First-principles data

| compound | symmetry | system | method | result |
|---|---|---|---|---|
| WS3 | Pm-3m, no. 221 | +2.4% biaxial strain in (111), no Poisson relaxation | rev-vdW-DF2 | strain-induced change in total energy 18.80 meV per atom; mean in-plane stress (negative in compression) 4.688 GPa |
| W2MoS3Se3 | Cm, no. 8 | +1.6% biaxial strain parallel to (001) | GFN1-xTB (tight binding) | strain-induced change in total energy 3.598 meV per atom; mean in-plane stress (negative in compression) 1.905 GPa |
| Ba3ZrTi2O9 | P4/mmm, no. 123 | +1% biaxial strain parallel to (001) | rigid-ion Morse (force field) | strain-induced change in total energy 2.412 meV per atom; mean in-plane stress (negative in compression) 2.807 GPa |
| Pb3SnS4 | P4/mmm, no. 123 | +0.8% biaxial strain parallel to (110) | LDA | strain-induced change in total energy 1.640 meV per atom; mean in-plane stress (negative in compression) 1.288 GPa |
| HfSSe | - | two-dimensional structure, +1% in-plane biaxial strain | PBEsol | strain-induced change in total energy 2.041 meV per atom; average in-plane stress (tensile positive) 0.897 N/m |
| BaSrTi2O6 | Fm-3m, no. 225 | +3% biaxial strain parallel to (111) | PBE | strain-induced change in total energy 23.40 meV per atom; mean in-plane stress (negative in compression) 9.659 GPa |
| zinc-blende CdS | F-43m | +1.5% uniaxial strain along [111] | revPBE+D3 | strain-induced change in total energy 1.139 meV per atom; uniaxial tensile stress (negative in compression) 0.956 GPa |
| ordered Si0.5Ge0.5 | P-6m2, no. 187 | +0.8% axial strain in the [11-20] direction | GFN1-xTB (tight binding) | strain-induced change in total energy 0.514 meV per atom; uniaxial tensile stress (negative in compression) 0.888 GPa |
| Se2S | C2 | -3% biaxial strain in the (001) plane | LDA | strain-induced change in total energy 5.901 meV per atom; mean in-plane stress (negative in compression) -1.364 GPa |
| Ti4NbN5 | R-3m, no. 166 | -1.6% axial strain in the [0001] direction | PET-OMat-S (machine-learned potential) | strain-induced change in total energy 2.179 meV per atom; uniaxial tensile stress (negative in compression) -4.450 GPa |
| ordered Si0.5Ge0.125Sn0.375 | P2, no. 3 | +2.25% shear, axes [001] and [010] | PET-OMat-S (machine-learned potential) | strain-induced change in total energy 1.883 meV per atom; stress in shear 0.997 GPa |
| ordered GaTe0.5Se0.5 | R-3m, no. 166 | +2% biaxial strain in (11-20), no Poisson relaxation | PET-OMat-S (machine-learned potential) | strain-induced change in total energy 5.914 meV per atom; mean in-plane stress (negative in compression) 1.981 GPa |
| TaVO5 | P21/m, no. 11 | +3% biaxial strain parallel to (010) | PET-OMat-S (machine-learned potential) | strain-induced change in total energy 15.75 meV per atom; mean in-plane stress (negative in compression) 5.695 GPa |
| tetragonal BaTiO3 | P4mm, no. 99 | +2% [100] uniaxial strain, lateral dimensions fixed | SevenNet-l3i5 (machine-learned potential) | strain-induced change in total energy 3.984 meV per atom; uniaxial tensile stress (negative in compression) 4.604 GPa |
| CuPt-ordered InP0.5As0.5 | - | +1.5% biaxial strain parallel to (10-10) | PBEsol | strain-induced change in total energy 3.973 meV per atom; mean in-plane stress (negative in compression) 1.603 GPa |
| Cd2Hg2SeTe3 | R3m, no. 160 | +0.75% biaxial strain parallel to (0001) | Stillinger-Weber (force field) | strain-induced change in total energy 0.893 meV per atom; mean in-plane stress (negative in compression) 0.591 GPa |
| Ga3Al3As5Sb | Cm, no. 8 | +2% biaxial strain in (001), no Poisson relaxation | GFN1-xTB (tight binding) | strain-induced change in total energy 8.018 meV per atom; mean in-plane stress (negative in compression) 2.583 GPa |
| Ba2SnPbO6 | Fm-3m, no. 225 | -1% biaxial strain parallel to (001) | PET-MAD-S 1.6+D3(BJ) (machine-learned potential) | strain-induced change in total energy 2.941 meV per atom; mean in-plane stress (negative in compression) -3.209 GPa |
| wurtzite BeTe | P63mc | -0.75% uniaxial strain along [11-20] | SCAN | strain-induced change in total energy 0.444 meV per atom; uniaxial tensile stress (negative in compression) -0.852 GPa |
| WSeTe | - | two-dimensional structure, +1.2% in-plane biaxial strain | Stillinger-Weber (force field) | strain-induced change in total energy 3.776 meV per atom; average in-plane stress (tensile positive) 1.453 N/m |
| AsTe | Fm-3m, no. 225 | +2.4% [111] uniaxial strain, lateral dimensions fixed | PBE | strain-induced change in total energy 3.107 meV per atom; uniaxial tensile stress (negative in compression) 1.863 GPa |
| ordered Zr0.125Ti0.875N | P2/m, no. 10 | +2.4% axial strain in the [001] direction | MACE-MPA-0 (machine-learned potential) | strain-induced change in total energy 5.553 meV per atom; uniaxial tensile stress (negative in compression) 7.488 GPa |
| InTe | P-6m2, no. 187 | +0.75% biaxial strain parallel to (0001) | PET-OMat-S+D3(BJ) (machine-learned potential) | strain-induced change in total energy 0.808 meV per atom; mean in-plane stress (negative in compression) 0.462 GPa |
| phenacite-type Ge3N4 | - | +2.25% axial strain in the [1-100] direction | PBEsol | strain-induced change in total energy 4.087 meV per atom; uniaxial tensile stress (negative in compression) 4.843 GPa |
| Na3Ag2F5 | Immm, no. 71 | +2% [001] uniaxial strain, lateral dimensions fixed | PBE | strain-induced change in total energy 0.970 meV per atom; uniaxial tensile stress (negative in compression) 1.395 GPa |
| Sc3YB2N6 | Cm, no. 8 | -2% biaxial strain parallel to (100) | PET-OMAD-S (machine-learned potential) | strain-induced change in total energy 7.080 meV per atom; mean in-plane stress (negative in compression) -3.971 GPa |
| Rb2SnI6 | Fm-3m | -2.4% biaxial strain in the (001) plane | PET-MAD-S 1.6 (machine-learned potential) | strain-induced change in total energy 2.508 meV per atom; mean in-plane stress (negative in compression) -0.450 GPa |
| MnP-type NiSi | Pnma | +2.4% biaxial strain in the (001) plane | MACE-MPA-0 (machine-learned potential) | strain-induced change in total energy 10.07 meV per atom; mean in-plane stress (negative in compression) 5.314 GPa |
| MoCo2 | Fd-3m | -2.4% biaxial strain in the (001) plane | PET-OMat-S (machine-learned potential) | strain-induced change in total energy 18.82 meV per atom; mean in-plane stress (negative in compression) -10.98 GPa |
| In2AsSb | P-4m2 | +3% biaxial strain in the (001) plane, other dimensions held | PET-OMAD-S (machine-learned potential) | strain-induced change in total energy 17.05 meV per atom; mean in-plane stress (negative in compression) 2.679 GPa |
| BaSrZr2O6 | Amm2, no. 38 | -1.5% axial strain in the [010] direction | PBEsol | strain-induced change in total energy 2.404 meV per atom; uniaxial tensile stress (negative in compression) -3.409 GPa |
| ordered Si0.625Ge0.375 | P-43m, no. 215 | -3% biaxial strain parallel to (110) | PET-OMat-S (machine-learned potential) | strain-induced change in total energy 21.50 meV per atom; mean in-plane stress (negative in compression) -5.453 GPa |